Calculated properties

Compound, Space group, System, Method, Remark, Result
Fe3(PO4)2·8H2O, C2/m, "(010) surface, terminated by 2 H, with 2 O and 2 H beneath", r²SCAN+U+rVV10, -, on-site magnetic moment μ of the outermost Fe atoms 3.47 Bohr magnetons
M'-yttrium orthotantalate, P2/c, Zr atom occupying an Y lattice site, r²SCAN with HSE06 band edges, -, "0–0 transition energy for hole capture starting from charge state 0 4.77 eV; reorganization energy for hole capture by the q = 0 defect 0.82 eV; mean phonon energy ħω for hole capture at q = 0 80 meV; S (Huang–Rhys, lower bound) for h⁺ capture at q = 0 10.2; classical hole capture barrier from the configuration coordinate diagram (initial charge 0) 4.78 eV; PL peak position for radiative hole capture by the 0 charge state 3.95 eV"
MnFe3O5, Cmcm, "(132) surface, terminated by O (out of FeO), with Fe (out of FeO) and O beneath, from the bulk band edges", hybrid DFT (HSE06), -, ionization potential 4.61 eV
γ-gallium(II) selenide, -, "Ga/Se site exchange, charge: 0", r²SCAN+rVV10, -, formation energy of a close antisite pair 4.00 eV
perovskite scandium chromite, -, "(001) surface, O-terminated, with 2 O and Sc beneath, from the bulk band edges", hybrid DFT (HSE06), -, E_vac − E_CBM 1.68 eV
ZrVGe, I4/mmm, "neutral vanadium-site vacancy, vanadium chemical potential at its upper limit", DFT (r2SCAN), -, unrelaxed formation energy E_f 2.48 eV; change in total magnetization 2.3 Bohr magnetons
SbAsTe3, C2/m, "(100) surface, ending in Te over AsTe, from the bulk band edges", hybrid DFT (HSE06), -, ionization potential 4.82 eV
monoclinic HfO2, P21/c, Al on Hf's site next to interstitial F, DFT (r2SCAN), Al_Hf–F_i(0) can rearrange into a lower defect; Al_Hf–F_i can rearrange into a lower defect, metastable (0/−) acceptor level above the valence band 1.31 eV